With r2SCAN, we obtain for orthorhombic Cr3Pt3Au2 in Cmmm (remark: not the ground state; doubtful: the cell and its end members may not have kept one structure) an energy of mixing from Cr3Pt5 and Cr3Au5 in the Cmmm structure of 41.51 meV/atom.

With r2SCAN, we obtain for a S dopant on a N site (S(N)) (site 4 of 4) in orthorhombic Ti5VN3 in Cmmm (substitution level 1/12) a substitution energy of 2.53 eV.

With LDA, we obtain for the (1 1 0) face of tetragonal NiAg8 in I4/mmm (6.0 Å thick film) a work function of 4.57 eV.

With HISS, we obtain for a neutral S antisite on the C site (S(C)) in trigonal V2CS2 in P-3m1 (35-atom supercell) a density of states within about 0.4 eV of the Fermi level of 0.291 states/eV per atom.

Calculations on monoclinic Sn4HfZr3S12 in Pm with PBEsol yield a formation energy of -1.17 eV/atom.

With r2SCAN, we obtain for CoNi3Si4 in Pmc21 a formation energy of -0.48 eV/atom.

With PBEsol, we obtain for a neutral S antisite on the Te site (S(Te)) (next to 1 Hg and 3 Zn) in monoclinic HgZn4S2Te3 in Cm (30-site supercell, all Δμ = 0 relative to the elemental phases) a formation energy of -0.56 eV.

With mBEEF, we obtain for a neutral Cu vacancy (V(Cu)) in tetragonal La2AuCu2 in P4/mbm (30-site supercell, all Δμ = 0 relative to the elemental phases) (remark: doubtful: it includes the strain energy of another functional's geometry) a formation energy of 0.21 eV.

Calculations on a neutral Y vacancy in Y2Cu2Ga in C2/m (35-atom cell) with r2SCAN yield a mean outward shift of the defect site's first shell of neighbours of -0.055 Å and a largest shift of a host atom of 0.311 Å.

Calculations on tetragonal SnSi2As4 in P-42m with r2SCAN yield a computed gap between filled and empty levels of 0.079 eV.

Calculations on the (1 0 0) face of tetragonal Rb2CrCl4 in I4/mmm (9.9 Å thick film) with HSE12s yield a net magnetic moment of 0.57 μB/atom.

Calculations on orthorhombic Ti3PdPt2Ge2Si in Amm2 with r²SCAN-L yield a formation energy of -0.74 eV/atom.